Crystal & Symmetry & Case & Functional & Remark & Specific surface energy [J/m²] \\
\hline
ordered Cd$_{0.5}$Zn$_{0.5}$S(11$\bar{2}$0) & R3m & 6.0-Å-thick slab & DFT-PBE & - & 0.37 \\
KCu$_3$S$_2$(100) & C2/m & 6.6-Å-thick slab & DFT-r2SCAN & doubtful: it includes the strain energy of another functional's geometry & 0.39 \\
monoclinic CoGe(100) & - & 11.3-Å-thick slab & MACE-MPA-0 (machine-learned potential) & - & 1.71 \\
B3 ZnO(110) & - & 9.7-Å-thick slab & PBEsol+U & doubtful: it includes the strain energy of another functional's geometry & 1.08 \\
rhombohedral CsGeBr$_3$(11$\bar{2}$0) & R3m & 12.0-Å-thick slab & SevenNet-0 (machine-learned potential) & - & 0.03 \\
rutile WO$_2$(100) & - & 12.5-Å-thick slab & WC & doubtful: it includes the strain energy of another functional's geometry & 1.67 \\
Cd$_3$Zn$_2$S$_3$Se$_2$(11$\bar{2}$0) & R3m & 6.1-Å-thick slab & DFT (LDA) & doubtful: it includes the strain energy of another functional's geometry & 0.61 \\
AuCuSn8 & C222 & (010) surface, 5.8 Å film & DFT-PBEsol & - & 0.40 \\